Computed values

r²SCAN + Boltzmann transport with a constant mean free path gives LaIr4B4 (space group #86) (r2SCAN structure) (remark: this method missed its lab check; so anisotropic that a polycrystal's value can lie far from the mean) a single-band carrier concentration at 295 K from the absolute value of the mean R_H of 0.703 ×10²² cm⁻³ and a Hall-effect mobility at 295 K per nm of carrier mean free path of 2.98 cm2/V·s.
PBE0-D3(BJ) predicts that the gas-phase reaction Pt(CO)3(SMe2) → Pt(CO)3 + Me2S (remark: not checked against measurements) has a DH_298 (bond dissociation enthalpy) of 45.1 kJ mol⁻¹ and a ΔS(298 K, 1 bar) for the reaction of 146 J/(mol K).
r²SCAN + T-matrix predicts that Sn on Al's site in zinc-blende AlAs (space group F-43m) (charge +1) (remark: not checked against measurements; the defect's scattering is probably a little low; a weak resonance can come from the cell's size) has a phonon-scattering resonance frequency f_res of 2.1 THz.
r²SCAN+rVV10 predicts that Ag adatom on free-standing 1L 1H-MoS2 with one V_Mo point defect (remark: not checked against measurements; leaving the opening costs more) has a through-sheet diffusion barrier from where the atom lands of 0.03 eV.
HSE06 gives the Ti(Hf) defect in baddeleyite-type hafnium(IV) oxide (charge -2, spin 1, about C1 symmetry, nucleus: O with 3 Hf at 2.10 to 2.18 Å and 1 Ti at 2.25 Å, 2.25 Å from the atom with the most spin) (remark: the sign means little, as η is near 1) a nuclear quadrupole coupling constant of ¹⁷O of -0.65 MHz and a quadrupolar asymmetry parameter η_Q of 0.91.
LAK on r²SCAN geometries predicts that an O atom (bonded to 2 Ga and 1 Zn; 2.28 Å from the defect) at an O vacancy (charge +2; the missing O was bonded to 1 In, 1 Ga and 1 Zn; nearest metals Ga at 1.7 Å, Zn at 2.4 Å, In at 2.9 Å, Zn at 3.1 Å and In at 3.6 Å) in InGaZnO4 (amorphous, quench rate = 270 K/ps) (remark: such values missed their lab check; a learned potential made the glass; the structure isn't a minimum in HSE06) has a C_Q(¹⁷O) of -6.01 MHz.
PBE0-D3(BJ) predicts that gaseous [Ga(iBu)3]2 has a dipole moment μ of 0.00 D, a HOMO level of -6.87 eV, a calculated HOMO–LUMO gap of 5.69 eV, a ZPVE of 1909.8 kJ mol⁻¹, a S°(298 K) of 968 J/(mol K) and a harmonic frequency of the mode with the highest IR intensity of 3113 cm^-1.
HSE06 (relaxed in HSE06) gives N on O's site in amorphous In-Ga-Zn oxide (In:Ga:Zn = 10:1:1) (at an O site originally bonded to Ga at 1.84 Å, In at 2.04 Å, In at 2.14 Å, Fermi level at the conduction band minimum, against ½N2 and ½O2) (remark: a learned potential made the glass; not checked against measurements, and a related check on crystals missed; one site in one model) an E_f (q = +1) of 5.24 eV, an E_f (q = 0) of 4.70 eV and an E_f (q = -1) of 3.96 eV.
r²SCAN ΔSCF on r²SCAN+rVV10 geometries predicts that a surface Ti atom (bonded to H and 8 Si, and to Ge of the adsorbate; level with the adsorbate-free surface's top heavy atom) beside reacted GeH4 (split into GeH3 (on Si and Ti) and H (on Si and Ti)) on clean (001)-oriented C54 TiSi2 surface (coverage 0.64 per nm²) (remark: its lab check passed, but had no case like this; the thin slab distorts; the surface is metastable, as it has a lower form; other products may be lower) has a Ti 2p3/2 CLS relative to the substrate component of 0.37 eV, an initial-state term of ΔE_B(Ti 2p3/2) relative to the substrate line of 0.69 eV and a final-state component of the Ti 2p3/2 CLS (referenced to the substrate line) of -0.32 eV.
r²SCAN-D4//ωB97X-D3(BJ) predicts that the gas-phase dissociative electron attachment e⁻ + VCl3(OEt) → VCl3 + OEt⁻ (remark: not checked against measurements) has a thermochemical threshold E_th(0 K) of 2.01 eV.
PBE0-D3(BJ)//ωB97X-D3(BJ) predicts that SOBr → SBr + O (gas phase) (remark: not checked against measurements) has a D_0 of 4.68 eV.
transition-state theory on r²SCAN+rVV10 predicts that tetrakis(dimethylamido)zirconium adsorbed on O-terminated TiN(111) with 1 ML O on the sites of the next N layer and H on 1/3 of the O atoms (0.93 nm² cell, gas at 10 Pa) (remark: not checked against measurements; a lower, reacted state exists) has a log10(equilibrium coverage) of the molecularly adsorbed species at 250 °C, as a fraction of sites and with reactions neglected of -8.7.
r²SCAN + T-matrix and Boltzmann transport predicts that the Zn(i) defect in cubic boron monoarsenide (charge +2, no free-carrier scattering, 1e20 defects/cm³) (remark: this method missed its lab check on dopants that give free carriers) has a phonon thermal conductivity at 300 K including only the defect's force-constant perturbation and not its mass of 174 W m-1 K-1.
scalar-relativistic Hartree-Fock predicts that an isolated pair of neutral Cd and Re atoms (lowest electronic state found, spin-unrestricted) (remark: unlike r2SCAN's) has a number of spin-up minus spin-down electrons with the atoms 1.6 Å apart of 5, a number of spin-up minus spin-down electrons with the atoms 1.8 Å apart of 5, a number of spin-up minus spin-down electrons with the atoms 2.2 Å apart of 7 and a number of spin-up minus spin-down electrons with the atoms 2.4 Å apart of 7.
rev-vdW-DF2 predicts that the reaction AlCl4* → AlCl3* + Cl* on Al-terminated Al3Ta(110) (remark: this method puts whole depositions too far uphill) has a reaction energy E_rxn, non-interacting separate adsorbates of -0.16 eV.
PBE0-D3(BJ)/SMD//B3LYP-D4 predicts that the aqueous cleavage of the Si-O bond of Si(C2H5)(OH)2-OSiH3 (a cluster model of a low-k film or a silane's monolayer) by HF with H3O⁺ (3 further explicit waters, etchant at 1 mol/L, its parts already together, associative path) (remark: this method missed its lab check) has a product-complex free energy at 25 °C, referenced to the free reactants of 10.3 kJ mol⁻¹.
scalar-relativistic r²SCAN gives an isolated system of one neutral phosphorus atom and one neutral tin atom (lowest electronic state found, relative to the separate atoms) (remark: not checked against measurements) a pair interaction energy at an interatomic distance of 0.6 Å of 817.5 eV, a pair interaction energy at an interatomic distance of 0.7 Å of 498.1 eV, a pair interaction energy at an interatomic distance of 0.8 Å of 300.2 eV, a pair interaction energy at an interatomic distance of 0.9 Å of 184.7 eV, a pair interaction energy at an interatomic distance of 1 Å of 117.4 eV and a pair interaction energy at an interatomic distance of 1.1 Å of 76.70 eV.
PW6B95-D3(BJ)//ωB97X-D3(BJ) gives the formation of RuH(dmbd)(NH2)(CO)2 by gas-phase oxidative addition of NH3 to Ru(dmbd)(CO)2 (dmbd: 2,3-dimethylbutadiene) (remark: the same calculation in ωB97M-V missed its lab check on activation energies) an enthalpic barrier at 298 K from infinitely separated reactants along the singlet reaction path of 86.5 kJ mol⁻¹.
RPBE gives Rh(111) with a 0.25 ML carbon adlayer (remark: the added element's arrangement is assumed) a work function of 5.46 eV.
RPBE + Boltzmann transport gives ZrNi2Si2 (space group I4/mmm) (remark: the same calculation in r2SCAN missed its lab check) an a-axis phonon-limited resistivity at 673 K of 41.6 μΩ cm, a ρ_c(673 K), phonon-limited of 22.9 μΩ cm and an average electrical resistivity over crystal directions at 673 K, phonon scattering only of 32.7 μΩ cm.
ωB97M-V/SMD//B3LYP-D4 predicts that the first transition state in the aqueous cleavage of the Ge-O bond of Ge(OH)3-OGe(OH)3 (a cluster model of GeO2) by acid hydrolysis with H3O⁺ (3 further explicit waters, etchant at 1 mol/L, associative path; at this point: Ge-O forms) has a Ge(central)–O(leaving) Wiberg index of 0.74, a central Ge atomic charge (IAO) of 1.78 e, a leaving O atom charge (IAO) of -0.93 e and a Wiberg bond index of the forming Ge–O bond of 0.08.
r²SCAN+rVV10 predicts that one K atom on free-standing monolayer 1H-MoS2 with Nb in place of one Mo (at the transition state for passing through) has a shortest K–Nb interatomic distance of 2.81 angstrom and a sheet deformation energy of 7.65 eV.
PBE0-D3(BJ) on r²SCAN+rVV10 geometries predicts that the reaction Al-O + H2O → Al-OH + H-O of one molecule with one Al-O bond in amorphous phase of Al3O3N (at the bond with the lowest transition state found) (remark: barely checked against measurements; a learned potential made the glass; probably about 0.2 eV too low, to judge by coupled cluster on molecules; the search is unsure in glasses with a metal; the molecule may have easier ways to react; a higher saddle may lie on the way; includes the molecule's move from another atom, where it may react more easily) has an activation energy relative to the molecule's lowest-energy state next to the bond of 0.16 eV.
r²SCAN-D4//ωB97X-D3(BJ) predicts that gaseous Sn(OH)(OiPr) (name: hydroxo(isopropoxo)tin) (remark: not checked against measurements) has an ionisation energy (vertical) of 9.06 eV, an IP_ad of 8.61 eV, an EA_v of 0.48 eV, an adiabatic electron affinity (AEA) of 0.71 eV and an anion vertical electron detachment energy (VEDE) of 1.07 eV.